{"compound": "C6H10Cl4N4Pd", "space_group": "P-1", "system": "on the lattice of C6H10Cl4N4Ni", "method": "optB88-vdW", "calculated smallest valence-to-conduction band gap at the same k-point [eV]": 1.928}
{"compound": "Nb2Sn3S2Se8", "space_group": "P3m1", "method": "DFT-HSE06", "average DOS within approximately ±0.4 eV of the Fermi level [states/eV per atom]": 0.232}
{"compound": "Sn2Pb13Si", "space_group": "P3m1", "method": "DFT-r2SCAN", "mass density [g/cc]": 7.765, "average nearest-neighbor distance ⟨d_NN⟩ [angstrom]": 2.920, "cell length a [angstrom]": 4.804, "lattice parameter c [angstrom]": 31.66, "average distance from the Pb site to its 4 nearest neighbors [angstrom]": 2.966}
{"compound": "Pd3Ag2Pb", "space_group": "Cmmm", "method": "PET-OMat-S (machine-learned potential)", "min. optical phonon freq. at Γ (imag. as negative) [cm⁻¹]": 70.45}
{"compound": "Ta2Cr3", "space_group": "I4/mmm", "method": "MS-B86bl", "remark": "doubtful: it includes the strain energy of another functional's geometry", "formation enthalpy [eV per atom]": 0.07}
{"compound": "CdZn2Se2Te", "space_group": "P3m1", "method": "DFT (LDA)", "remark": "doubtful: it includes the strain energy of another functional's geometry", "formation enthalpy [eV per atom]": -0.47}
{"compound": "tetragonal CaTiO3", "system": "+1.6% uniaxial strain along [100]", "method": "DFT-PBEsol", "remark": "doubtful", "hole effective mass (harmonic mean over directions) [m₀]": 1.953}
{"compound": "In5BP6", "space_group": "C2/m", "method": "TM", "average DOS within approximately ±0.4 eV of the Fermi level [states/eV per atom]": 0.316}
{"compound": "RhLi7", "space_group": "Fm-3m", "method": "SG4", "compression modulus [GPa]": 28}
{"compound": "TaIr5", "space_group": "C2/m", "method": "DFT-r2SCAN", "average DOS within approximately ±0.2 eV of the Fermi level [states/eV per atom]": 0.811, "G_H [GPa]": 204.2, "Young's modulus E in the Hill approximation [GPa]": 512.8, "Poisson's ratio from the Hill-averaged bulk and shear moduli": 0.256, "v_L (polycrystal) [km/s]": 5.377, "polycrystalline transverse sound velocity [km/s]": 3.080}
{"compound": "VIr2Zn", "space_group": "P4/mmm", "method": "DFT (LDA)", "remark": "doubtful: it includes the strain energy of another functional's geometry", "formation enthalpy [eV per atom]": -0.40}
{"compound": "Ba4O3", "space_group": "R-3m", "system": "at 2 GPa", "method": "DFT-r2SCAN", "cell length a [angstrom]": 3.893, "lattice parameter c [angstrom]": 40.11, "mass density [g/cc]": 5.651, "average nearest-neighbor distance ⟨d_NN⟩ [angstrom]": 2.660, "minimum first-shell distance around Ba [angstrom]": 2.611, "largest Ba–ligand distance in the first coordination shell [angstrom]": 2.848}
{"compound": "MgY", "space_group": "Pm-3m", "system": "on the lattice of MgLa", "method": "MS-B86bl", "average DOS within approximately ±0.2 eV of the Fermi level [states/eV per atom]": 1.198, "average Fermi velocity [10⁵ m/s]": 3.504}
{"compound": "C4H10N2S4", "space_group": "P21/c", "system": "at 2 GPa", "method": "r2SCAN+D4", "calculated smallest valence-to-conduction band gap at the same k-point [eV]": 0.645}
{"compound": "Cu2BiScSe4", "space_group": "Amm2", "method": "DFT-PBEsol", "absorption edge at α = 10 μm⁻¹ [eV]": 1.132, "reflectance (589 nm) [%]": 40.85, "RI at 589 nm": 3.711, "extinction coefficient κ (λ = 589 nm)": 1.704, "RI at 193 nm": 1.530, "extinction coefficient κ (λ = 193 nm)": 1.696}
{"compound": "Cs3BiBr6", "space_group": "Fm-3m", "method": "DFT-PBEsol", "cell volume per atom [A^3/atom]": 46.5}